Calculated properties

## bixbyite Y2O3 exposing an adsorbate-free (111) plane, surface Y atom (bonded to 5 O, and to Cl of the adsorbate; 0.9 Å below the adsorbate-free surface's top heavy atom; one of 3 alike) beside reacted SiMe3Cl (split into C3H9Si (on O and Y) and Cl (on Y)), surface coverage 0.52 nm⁻²
r2SCAN ΔSCF on r2SCAN+rVV10 geometries results
remark: its lab check passed, but had no case like this; other products may be lower; less sure for a transition metal in a compound
Y 3d5/2 binding energy shift relative to the substrate peak: 0.27 eV
initial-state contribution to the substrate-referenced yttrium 3d5/2 binding-energy shift: 0.19 eV
relaxation contribution to the Y 3d5/2 chemical shift with respect to the substrate peak: 0.08 eV